Simulation summary

Within r2SCAN+D3(BJ), AlB5N6 in P-62m ([1-100] axis strained by +3%, remaining dimensions unchanged) is found to have a hole conductivity effective mass (directional harmonic mean) of 1.119 m₀, a ΔE vs. the undeformed cell of 19.36 meV/atom and a uniaxial normal stress (compression negative) of 21.62 GPa.